a CaSi/ZnSe(110) stack was studied in r2SCAN with HSE06 band edges (remark: this method failed a lab check: a barrier's change between two contacts on one III–V crystal; this method failed a lab check: a barrier's change between two nitrides or other such compounds on Si or Ge), where its Schottky barrier to the conduction band equals 0.123 eV and its Schottky barrier to the valence band equals 2.17 eV.
a Tl/Ga₂AsP(001) stack was studied in r2SCAN with HSE06 band edges (remark: this method failed a lab check: a barrier's change between two contacts on one III–V crystal; this method failed a lab check: a barrier's change between two nitrides or other such compounds on Si or Ge), where its Schottky barrier to the conduction band equals 1.27 eV and its Schottky barrier to the valence band equals 0.536 eV.
TiAl(101) on Sr-ended SrHfO3(010) (orthorhombic perovskite structure) was studied in r2SCAN+rVV10 with HSE06 band edges, where its Schottky barrier to the conduction band equals 1.17 eV.
a W/InP(110) stack was studied in r2SCAN with HSE06 band edges (remark: this method failed a lab check: a barrier's change between two contacts on one III–V crystal; this method failed a lab check: a barrier's change between two nitrides or other such compounds on Si or Ge), where its Schottky barrier to the conduction band equals 0.322 eV and its Schottky barrier to the valence band equals 1.01 eV.
Within r2SCAN with HSE06 band edges, ScSi on SiGe(001) is found to have a Schottky barrier to the conduction band of 0.532 eV and a Schottky barrier to the valence band of 0.502 eV.
Within r2SCAN+rVV10 with HSE06 band edges, Au(111) on top of RbO(011) (remark: this method failed a lab check: a barrier's change between two metals on one substrate) is found to have a Schottky barrier to the conduction band of 2.67 eV and a Schottky barrier to the valence band of 0.824 eV.
Within r2SCAN+rVV10 with HSE06 band edges, monolayer PdS2 on PtTe (remark: this method failed a lab check: a barrier's change between two contacts, against spectra) is found to have a Schottky barrier to the conduction band of 0.840 eV and a Schottky barrier to the valence band of 1.40 eV.
Within r2SCAN+rVV10 with HSE06 band edges, IrGe(001) on top of ferroelectric orthorhombic ZrO₂(100) (remark: this method failed a lab check: a barrier's change between two metals on one substrate) is found to have a Schottky barrier to the conduction band of 1.49 eV and a Schottky barrier to the valence band of 4.01 eV.
monolayer SnSe on Ir(111) was studied in r2SCAN+rVV10 with HSE06 band edges (remark: this method failed a lab check: a barrier's change between two contacts, against spectra), where its Schottky barrier to the conduction band equals 0.714 eV and its Schottky barrier to the valence band equals 0.831 eV.
Within r2SCAN+rVV10 with HSE06 band edges, Au(111) on top of trigonal Si₃N₄(101̄0) (remark: this method failed a lab check: a barrier's change between two metals on one substrate) is found to have a Schottky barrier to the conduction band of 4.81 eV and a Schottky barrier to the valence band of 1.33 eV. In experiments on Au on Si3N4 (amorphous), the Schottky barrier for holes is 1.9 eV (film).
V(110) on top of Dy₂O₂Te(101) was studied in r2SCAN+rVV10 with HSE06 band edges (remark: this method failed a lab check: a barrier's change between two metals on one substrate; 4f levels left out), where its Schottky barrier to the conduction band equals -0.0859 eV and its Schottky barrier to the valence band equals 1.75 eV.
a film of Sn(100) on bixbyite-structured In₂O₃(110) was studied in r2SCAN+rVV10 with HSE06 band edges, where its Schottky barrier to the conduction band equals -0.173 eV.
a La₅Si₃/SiGe(001) stack was studied in r2SCAN with HSE06 band edges, where its Schottky barrier to the conduction band equals 0.409 eV and its Schottky barrier to the valence band equals 0.625 eV.
Within r2SCAN+rVV10 with HSE06 band edges, PtSi(100) on top of BaSnO₃(100) (remark: this method failed a lab check: a barrier's change between two metals on one substrate) is found to have a Schottky barrier to the conduction band of -0.0153 eV and a Schottky barrier to the valence band of 2.60 eV.
ZrSi₂(001) on top of PrAlO₃(101̄4) was studied in r2SCAN+rVV10 with HSE06 band edges (remark: this method failed a lab check: a barrier's change between two metals on one substrate; 4f levels left out), where its Schottky barrier to the conduction band equals 1.31 eV and its Schottky barrier to the valence band equals 4.13 eV.
Within r2SCAN with HSE06 band edges, a Zr/GaSb(001) stack (remark: this method failed a lab check: a barrier's change between two contacts on one III–V crystal; this method failed a lab check: a barrier's change between two nitrides or other such compounds on Si or Ge) is found to have a Schottky barrier to the conduction band of 0.322 eV and a Schottky barrier to the valence band of 0.216 eV.
1L-PdSe₂ contacted by Os(0001) was studied in r2SCAN+rVV10 with HSE06 band edges (remark: the sheet didn't stay whole; this method failed a lab check: a barrier's change between two contacts, against spectra), where its Schottky barrier to the conduction band equals 1.06 eV and its Schottky barrier to the valence band equals 1.18 eV.
Within r2SCAN+rVV10 with HSE06 band edges, ScAl₃(100) on top of Mg₂NF(001) (remark: this method failed a lab check: a barrier's change between two metals on one substrate) is found to have a Schottky barrier to the conduction band of 1.12 eV and a Schottky barrier to the valence band of 2.56 eV.
Au(111) on top of MgAl₂Se₄(0001), lattice match 2 was studied in r2SCAN+rVV10 with HSE06 band edges (remark: this method failed a lab check: a barrier's change between two metals on one substrate), where its Schottky barrier to the conduction band equals 0.910 eV and its Schottky barrier to the valence band equals 1.05 eV.
Within r2SCAN+rVV10 with HSE06 band edges, TbMg(100) on top of BaCu₂O₂(001) (remark: this method failed a lab check: a barrier's change between two metals on one substrate; 4f levels left out) is found to have a Schottky barrier to the conduction band of 0.244 eV and a Schottky barrier to the valence band of 2.34 eV.
PdTe(0001) on top of Ag₂BaSnSe₄(010) was studied in r2SCAN+rVV10 with HSE06 band edges (remark: this method failed a lab check: a barrier's change between two metals on one substrate), where its Schottky barrier to the conduction band equals 0.877 eV and its Schottky barrier to the valence band equals -0.00472 eV.
MoB(001) on top of ZnO(101̄0) was studied in r2SCAN+rVV10 with HSE06 band edges (remark: this method failed a lab check: a barrier's change between two metals on one substrate), where its Schottky barrier to the conduction band equals 0.289 eV and its Schottky barrier to the valence band equals 2.23 eV.
Co₂FeAl(111) on top of tetragonal HfO₂(101) was studied in r2SCAN+rVV10 with HSE06 band edges (remark: this method failed a lab check: a barrier's change between two metals on one substrate), where its Schottky barrier to the conduction band equals 2.45 eV and its Schottky barrier to the valence band equals 3.86 eV.
P6222 NbGe2(0001) on P-3c1 Mg4Nb2O9(0001) was studied in r2SCAN+rVV10 with HSE06 band edges (remark: this method failed a lab check: a barrier's change between two metals on one substrate), where its Schottky barrier to the conduction band equals 1.46 eV and its Schottky barrier to the valence band equals 3.78 eV.